Simulation summary

With r²SCAN+rVV10, we obtain for the (10-17) surface of SmThN2 (R-3m) a surface energy γ of 1.62 J/m^2.